DFT results

- diamond cubic Si (space group Fd3̄m, #227), substitutional Au next to a H interstitial, charge 0, spin 1, about Cs symmetry, nucleus: Au with 1 H at 1.71 Å and 4 Si at 2.36 to 2.55 Å, part of the defect and with the most spin: PBEsol on HSE06 geometries (remark: transition-metal guests' couplings missed their lab check; the ground state is unsure; the orbital term is left out, and may be large) isotropic ¹⁹⁷Au hyperfine coupling a -10.8 MHz, axial ¹⁹⁷Au hyperfine coupling b (A∥ = a + 2b) -7.07 MHz